Q: What does PBEsol on HSE06 geometries give for the Y-vacancy pair (Y$_{Al}$–V$_{Al}$) in alpha-aluminum(III) oxide (R-3c) (charge 0, spin 1/2, about C1 symmetry, nucleus: Al with 6 O at 1.82 to 2.00 Å, 1.87 Å from the atom with the most spin) (remark: a lower, rearranged state exists)?
A: The quadrupole coupling eQVzz/h of ²⁷Al is -2.37 MHz and the net spin on the atom (in its Voronoi cell) is -0.004 electrons.